Computed values

* w-aluminum nitride, C_N–H_i complex, charge +1, spin 1/2, about Cs symmetry, nucleus: Al with 3 N at 1.87 to 1.88 Å and 1 C at 2.00 Å, 2.0 Å from the atom with the most spin: r²SCAN on HSE06 geometries ²⁷Al CQ 7.04 MHz, ∫(ρ↑ − ρ↓) dV over the atom's Voronoi cell -0.005 electrons
* α-alumina, F_O, charge 0, spin 1/2, about C2 symmetry, nucleus: Al with 1 F at 1.78 Å and 5 O at 1.85 to 1.97 Å, 2.96 Å from the atom with the most spin, mean of 2 alike: DD-PBE0 on HSE06 geometries (remark: this charge is never the stable one) ²⁷Al CQ -2.86 MHz, ∫(ρ↑ − ρ↓) dV over the atom's Voronoi cell 0.009 electrons